Cd3Hg2Se2Te3 (space group R3m) was studied in PBEsol (remark: without LO-TO splitting), where its maximum zone-center phonon frequency (no LO-TO splitting) equals 177 cm^-1. Rb3AuSeS (space group R3c) was studied in r2SCAN (remark: without LO-TO splitting), where its maximum zone-center phonon frequency (no LO-TO splitting) equals 334 cm^-1. Within MACE-MPA-0 (machine-learned potential), TiMnRhSn (space group F-43m) (lattice parameters set to TiMnRhGe values) (remark: without LO-TO splitting) is found to have a maximum zone-center phonon frequency (no LO-TO splitting) of 288 cm^-1. Ti2TaS5Se (space group P3m1) was studied in rVV10 (remark: without LO-TO splitting), where its maximum zone-center phonon frequency (no LO-TO splitting) equals 372 cm^-1. Within MEAM (force field), Cr2Mn (space group Cmcm) (biaxially strained by +1.6% in the (010) plane, cell otherwise fixed) (remark: without LO-TO splitting) is found to have a maximum zone-center phonon frequency (no LO-TO splitting) of 239 cm^-1. Within PET-OMAD-S+D3(BJ) (machine-learned potential), Sn3SeS5 (space group R3) (remark: without LO-TO splitting) is found to have a maximum zone-center phonon frequency (no LO-TO splitting) of 326 cm^-1. BaAsF (space group Cmcm) was studied in PET-MAD-S 1.6 (machine-learned potential) (remark: without LO-TO splitting), where its maximum zone-center phonon frequency (no LO-TO splitting) equals 242 cm^-1. Within PET-OMAD-S (machine-learned potential), LaAgMgGa4 (space group P4/mmm) (remark: without LO-TO splitting) is found to have a maximum zone-center phonon frequency (no LO-TO splitting) of 219 cm^-1. MgNb2S6 (space group C2/m) was studied in PBEsol (remark: without LO-TO splitting), where its maximum zone-center phonon frequency (no LO-TO splitting) equals 491 cm^-1. Ga3AlBP5 (space group R3m) (-1.5% uniaxial strain along [11-20]) was studied in PET-MAD-S 1.6+D3(BJ) (machine-learned potential) (remark: without LO-TO splitting), where its maximum zone-center phonon frequency (no LO-TO splitting) equals 710 cm^-1. Within r²SCAN+D3(BJ), Ta2Se (space group P4/nmm) (+2.4% strain along [100], no Poisson relaxation) (remark: without LO-TO splitting) is found to have a maximum zone-center phonon frequency (no LO-TO splitting) of 220 cm^-1. Within HSE06, Zr4Si2CN (space group P-3m1) (on the lattice of Ti4Si2CN) (remark: without LO-TO splitting) is found to have a maximum zone-center phonon frequency (no LO-TO splitting) of 744 cm^-1. Within PBEsol, MgZn4Te2Se3 (space group Cm) (remark: without LO-TO splitting) is found to have a maximum zone-center phonon frequency (no LO-TO splitting) of 295 cm^-1. D019 WCo3 (space group P63/mmc) (under biaxial strain of -1.5% in the (10-10) plane) was studied in r2SCAN (remark: without LO-TO splitting), where its maximum zone-center phonon frequency (no LO-TO splitting) equals 309 cm^-1. Within r²SCAN+D4, Na2In2OSe3 (space group C2) (remark: without LO-TO splitting) is found to have a maximum zone-center phonon frequency (no LO-TO splitting) of 531 cm^-1. Within PET-OMAD-S (machine-learned potential), La2AsSe (space group P4/mmm) (remark: without LO-TO splitting) is found to have a maximum zone-center phonon frequency (no LO-TO splitting) of 151 cm^-1.